Simulation summary

Calculations on monoclinic Rb2ZnBiH (space group P21/m) with r²SCAN+rVV10 yield a closest Zn–H contact distance of 1.68 Å, a closest Zn–Bi contact distance of 2.69 Å and a closest Rb–H contact distance of 2.98 Å.
With DFT (r2SCAN), we obtain for orthorhombic Rh5PdAl6 (space group Immm) a closest Rh–Al contact distance of 2.56 Å and a closest Pd–Al contact distance of 2.60 Å.
With r²SCAN+rVV10, we obtain for CsSeS (space group P-1) a closest Se–S contact distance of 2.19 Å and a closest Cs–S contact distance of 3.50 Å.
Calculations on cubic K3SeF (space group Pm-3m) with r²SCAN+rVV10 yield a closest K–F contact distance of 2.53 Å and a closest K–Se contact distance of 3.57 Å.
Calculations on monoclinic Ca3La2Si4 (space group P21/c) with DFT (r2SCAN) yield a nearest-neighbour Si–Si distance of 2.44 Å, a closest Ca–Si contact distance of 2.99 Å and a closest La–Si contact distance of 3.16 Å.
With DFT (r2SCAN), we obtain for monoclinic Fe2Pt2Cu (space group C2/m) a nearest-neighbour Fe–Fe distance of 2.51 Å, a closest Fe–Pt contact distance of 2.55 Å and a closest Pt–Cu contact distance of 2.64 Å.
With DFT (r2SCAN), we obtain for Heusler UAu2In a closest Au–In contact distance of 3.05 Å and a closest U–Au contact distance of 3.05 Å.
With r²SCAN+rVV10, we obtain for monoclinic Tl2ZnBr8 (space group C2/m) a closest Tl–Br contact distance of 2.54 Å and a closest Zn–Br contact distance of 2.59 Å.
With r²SCAN+rVV10, we obtain for orthorhombic C3H9Cl3GaSb (space group Pnma) a closest C–H contact distance of 1.09 Å, a closest Sb–C contact distance of 2.12 Å and a closest Ga–Cl contact distance of 2.18 Å.
With DFT (r2SCAN), we obtain for orthorhombic LaYIr2Al (space group Imm2) a closest Ir–Al contact distance of 2.55 Å, a closest La–Ir contact distance of 3.02 Å and a closest Y–Ir contact distance of 3.04 Å.
With DFT (r2SCAN), we obtain for hexagonal AgNb3Se6 (space group P63/mcm) a closest Nb–Se contact distance of 2.60 Å and a closest Ag–Se contact distance of 2.79 Å.
With r²SCAN+rVV10, we obtain for rhombohedral Rb3Y3NpSe8 (space group R-3m) a closest Np–Se contact distance of 2.84 Å, a closest Y–Se contact distance of 2.87 Å and a closest Rb–Se contact distance of 3.42 Å.
With DFT (r2SCAN), we obtain for monoclinic YPtSi3 (space group P2/m) a nearest-neighbour Si–Si distance of 2.34 Å, a closest Pt–Si contact distance of 2.36 Å and a closest Y–Si contact distance of 3.06 Å.
Calculations on monoclinic Ce3Al2I2 (space group C2/m) with r²SCAN+rVV10 yield a nearest-neighbour Al–Al distance of 2.55 Å, a closest Ce–Al contact distance of 3.12 Å and a closest Ce–I contact distance of 3.21 Å.
Calculations on monoclinic Li2PbNpSe4 (space group P2/m) with DFT (r2SCAN) yield a closest Np–Se contact distance of 2.79 Å, a closest Li–Se contact distance of 2.80 Å and a closest Pb–Se contact distance of 3.02 Å.
With DFT (r2SCAN), we obtain for monoclinic Na3La2TiS6 (space group C2/m) a closest Ti–S contact distance of 2.52 Å, a closest Na–S contact distance of 2.85 Å and a closest La–S contact distance of 2.86 Å.
Calculations on trigonal HfV3C2As2 (space group P3m1) with DFT (r2SCAN) yield a closest V–C contact distance of 2.10 Å, a closest Hf–C contact distance of 2.24 Å and a closest V–As contact distance of 2.51 Å.
Calculations on tetragonal La12YIn3 (space group P4/mmm) with DFT (r2SCAN) yield a closest La–In contact distance of 3.58 Å, a nearest-neighbour La–La distance of 3.60 Å and a closest La–Y contact distance of 3.63 Å.
With r²SCAN+rVV10, we obtain for monoclinic Rb2TlPaBr8 (space group P2/m) a closest Pa–Br contact distance of 2.70 Å, a closest Tl–Br contact distance of 3.10 Å and a closest Rb–Br contact distance of 3.23 Å.
With DFT (r2SCAN), we obtain for LaScAu4 (space group P4/mmm) a nearest-neighbour Au–Au distance of 2.81 Å, a closest Sc–Au contact distance of 2.86 Å and a closest La–Au contact distance of 3.15 Å.
With r²SCAN+rVV10, we obtain for orthorhombic NaBeCrTe3 (space group Cmcm) a closest Be–Te contact distance of 2.43 Å, a closest Cr–Te contact distance of 2.76 Å and a closest Na–Te contact distance of 3.27 Å.
Calculations on CoUSe3 (space group Pnma) with DFT (r2SCAN) yield a closest Co–Se contact distance of 2.44 Å and a closest U–Se contact distance of 2.82 Å.
Calculations on rhombohedral FeIr2Al4 (space group R-3m) with DFT (r2SCAN) yield a closest Ir–Al contact distance of 2.48 Å and a closest Fe–Al contact distance of 2.57 Å.
Calculations on monoclinic Y4GaPTe2 (space group P2/m) with r²SCAN+rVV10 yield a closest Y–P contact distance of 2.84 Å, a closest Y–Ga contact distance of 2.86 Å and a closest Y–Te contact distance of 3.09 Å.